Compound  Space group  Case  Theory  Remark  Result
MgZn3STe3  Pmm2  -  DFT-r2SCAN  -  calculated bandgap 1.76 eV
In3GaSe3S  Cm  ε_[001] = +0.5%, uniaxial  rVV10  without LO-TO splitting  top zone-centre optical mode 262 cm^-1
Rb2SBr4  I4/mmm  -  DFT-PBEsol  -  formation energy per atom -1.13 eV per atom
LaTa2Ge2  I4/mmm  -  DFT-HSE06  -  calculated bandgap 0.00 eV
BaSrSc4S4Se4  C222  at 4 GPa  BEEF-vdW  -  average volume per atom 26.6 Å³/atom
Ag2CdGeS2Te2  Fmm2  -  LAK  doubtful: it includes the strain energy of another functional's geometry  formation energy per atom -0.35 eV per atom
Cu2B2STe2Se  C2  -  r2SCAN+D3(BJ)  doubtful  mean clamped-ion dielectric constant 9.838; mean long-wavelength refractive index 3.136
primitive-mixed CuAu Cu2ZnSnS4  -  -2.4% biaxial strain parallel to (001)  DFT-PBEsol  -  electronic DOS in a window of about ±0.2 eV centered on the Fermi energy 0.064 states/eV per atom; strain energy 6.363 meV atom⁻¹; mean in-plane normal stress in the tension-positive convention -2.231 GPa
SrInGaSnO6  R3  -  r2SCAN+D3(BJ)-ATM  -  effective mass of electrons 0.25 m0
ZrGaIn2  I4/mmm  -  DFT-HSE06  -  bulk modulus K 93 GPa
In4GaAsSb4  Imm2  -2.4% biaxial strain in the (001) plane  DFT-r2SCAN  -  longest Sb–neighbour distance in the first coordination sphere 2.801 Å; (001) out-of-plane strain 2.419 %
AgCuSb  F-43m  -  PET-OMAD-S (machine-learned potential)  -  average volume per atom 18.9 Å³/atom